Calculated properties

DFT-HSE06 gives In2Al2As2SbP (Pm) a calculated E_gap of 1.02 eV. HSE06@PBE gives potassium hexabromoselenate (Fm3̄m, no. 225) (+2% uniaxial strain along [110]) a calculated E_gap of 2.19 eV. PBE+D3 predicts that ordered GeS₀.₅Se₁.₅ (C2, no. 5) (+0.8% uniaxial strain along [001]) has a calculated direct band gap of 1.864 eV. DFT-PBEsol predicts that BC8 tin (+2% uniaxial strain along [001]) has a density of states within about 0.2 eV of the Fermi energy of 0.301 states/eV per atom, a total energy per atom referenced to zero strain of 1.888 meV per atom and a longitudinal stress in uniaxial tension (+) or compression (−) of 0.928 GPa. PBE+SOC gives a 2D slab of ordered Sn₀.₂₅Ge₀.₇₅Se (+1.6% biaxial strain in its plane) (remark: doubtful) an ionization potential (IP) of 4.63 eV. PBE+D3(BJ) gives HfTeSe (P3m1, no. 156) an E_form of -1.07 eV per atom. PET-OMat-S+D3(BJ) (machine-learned potential) gives ordered K₁.₅Li₀.₅CrO₄ (P3̄m1, no. 164) (remark: without LO-TO splitting) a top zone-centre optical mode of 961 cm⁻¹. PW91 gives NiMo (P4/mmm, no. 123) a density of states within about 0.2 eV of the Fermi energy of 1.052 states/eV per atom and an average Fermi velocity of 3.936 10⁵ m/s. HSE06@PBE gives Sn2S3Se (Imm2) (+2.4% uniaxial strain along [100], other dimensions held) a calculated E_gap of 1.62 eV. GFN1-xTB (tight binding) gives Ga₂AlP₃ (C222, no. 21) (+3% biaxial strain in the (010) plane) an average volume per atom of 22.7 Å³/atom. MACE-MPA-0+D3(BJ) (machine-learned potential) predicts that ordered InSe₀.₇₅S₀.₂₅ (P3m1, no. 156) (+1% biaxial strain in the (0001) plane) has an average volume per atom of 29.9 Å³/atom. r2SCAN+D3(BJ) predicts that AlBNP (P6̄m2, no. 187) has an average volume per atom of 15.6 Å³/atom.